Formula & Case & Theory & Remark & net Rh loading per cycle at T = 300 °C [atoms/nm²] \\
\hline
Rh(acac)3/HCOOH thermal ALD process for Rh on Rh(211) & doses: 10 Pa for 2 s then 100 Pa for 10 s, with 5 s purges, acac: acetylacetonate & a mean-field microkinetic model on optB88-vdW//rev-vdW-DF2 (worse than guessing on published processes) & this model missed its lab check; every site acts as a step edge in the model; the model has no sink for the precursor's carbon, so any that stays limits growth; self-limited growth, with solid C favoured & 0.99 \\